Computed values

Q: What does r2SCAN+rVV10 give for tetragonal AuI2Li in #93?
A: The net magnetic moment is 0.00 μB per atom.

Q: What does r2SCAN give for trigonal Li3O3Sc in #162?
A: The calculated band gap is 4.76 eV.

Q: What does r2SCAN+rVV10 give for inverse spinel magnesium orthotitanate in #74?
A: The density is 3.58 g/cm³, the energy above competing phases is 33 meV/atom and the cohesive energy is 6.03 eV/atom.
When Mg2TiO4 (Fd-3m) is measured, the density is 3.52 g/cm³ (293 K).

Q: What does HSE06 give for cubic titanium dioxide (TiO2) in #227?
A: The net magnetic moment is 0.00 μB per atom.

Task: estimate the PBE result for tetragonal GeTa6Te2 in #139.
Answer: net magnetic moment 0.00 μB per atom

Task: estimate the PBE result for gamma-triphosphorus pentanitride.
Answer: formation energy -0.17 eV per atom
When P3N5 (phase not stated) is measured, the formation enthalpy is -71.4 kcal/mol (298 K).

Q: What does r2SCAN+rVV10 give for monoclinic AgCsFe2Te4 in #3?
A: The formation energy is -0.32 eV per atom.

Task: estimate the DD-r2SCANH with spin-orbit coupling result for CsLiCd3O4 in C2/m.
Answer: calculated band gap 2.66 eV